Simulation summary

CaNRh (P4/mmm) was studied in r²SCAN+D3(BJ)-ATM, where its DOS near EF (about ±0.4 eV) equals 0.437 states/eV per atom.
La6O2Zr3 (I4/mmm) was studied in r²SCAN+rVV10, where its DOS near EF (about ±0.4 eV) equals 1.155 states/eV per atom.
Nb3S5Se5Sn2 (P3m1) was studied in r²SCAN+D3(BJ), where its DOS near EF (about ±0.4 eV) equals 0.382 states/eV per atom.
Ag4Al (I4/m) was studied in HSE06, where its DOS near EF (about ±0.4 eV) equals 0.253 states/eV per atom.
Within PBEsol, ordered Hf0.25Zr0.75Pd2 (Immm) is found to have a DOS near EF (about ±0.4 eV) of 0.557 states/eV per atom, a frequency of the highest optical mode at Γ in the computed cell of 197.5 cm⁻¹ and an E_mix (ref. HfPd2 and ZrPd2, both I4/mmm) of -0.027 meV per atom.
Ba2GaTe4 (P21/m) was studied in r2SCAN, where its DOS near EF (about ±0.4 eV) equals 0.081 states/eV per atom and its frequency of the highest optical mode at Γ in the computed cell equals 219.7 cm⁻¹.
Within PBEsol, O5SiV2 (I41/amd) is found to have a DOS near EF (about ±0.4 eV) of 0.607 states/eV per atom, a near-EF spin polarization of 77.85 %, a modulus of rigidity (Hill average) of 86.88 GPa, an E_VRH of 227.4 GPa, a stiffness matrix element C11 of 345.5 GPa and a stiffness matrix element C12 of 186.9 GPa.
rock-salt CZr (Fm-3m) was studied in LDA, where its DOS near EF (about ±0.4 eV) equals 0.158 states/eV per atom.
Within HSE06, ordered Sn0.4375Si0.5625 (R3m) is found to have a DOS near EF (about ±0.4 eV) of 0.113 states/eV per atom.
Within optB88-vdW, AlNbTiW (I4/mmm) is found to have a DOS near EF (about ±0.4 eV) of 0.623 states/eV per atom.
HfCu3Se2S2 (Cmm2) was studied in optB88-vdW, where its DOS near EF (about ±0.4 eV) equals 0.689 states/eV per atom.
Within HSE06+D3(BJ), NbPt2S6Se2Ta (Cm) (biaxial ε∥ = -1.5%, (001) plane) is found to have a DOS near EF (about ±0.4 eV) of 0.230 states/eV per atom, an energy difference ΔE with respect to the unstrained lattice of 3.694 meV per atom and an average of the two in-plane principal stresses (tension taken as positive) of -2.204 GPa.
HfP6Sc3Ta2 (C2/m) (lattice fixed to that of Sc3HfZr2P6) was studied in AM05, where its DOS near EF (about ±0.4 eV) equals 0.414 states/eV per atom.
CoCu3Mg2 (R-3m) was studied in HSE06, where its DOS near EF (about ±0.4 eV) equals 0.459 states/eV per atom and its frequency of the highest optical mode at Γ in the computed cell equals 309.4 cm⁻¹.
Within PBEsol, Pb5Pt6Sn (R32) is found to have a DOS near EF (about ±0.4 eV) of 0.442 states/eV per atom.
Within SOGGA, Hf2S2Se6SnZr (C2) is found to have a DOS near EF (about ±0.4 eV) of 0.211 states/eV per atom.